{"compound": "monoclinic Cs3YSc2Te6", "space_group": "C2/m, #12", "method": "r²SCAN+rVV10 shifted to the HSE06 gap", "RI (long-wavelength limit)": 2.56, "electronic part of the relative permittivity (ε_el)": 6.57, "refractive index n (λ = 589 nm)": 2.98, "Δn (long-wavelength limit)": 0.148, "birefringence at 589 nm": 0.357, "absorption threshold for vertical transitions at α = 1 μm⁻¹ [eV]": 2.38}